First-principles data

r²SCAN predicts that an excess Ru atom in non-crystalline ZrSiO$_4$ (total cell charge +3, mean over cells of the lowest-energy site) (remark: a learned potential made the glass) has a Q$_B$(Ru) of 1.61 e and a total spin magnetic moment of 3 μB.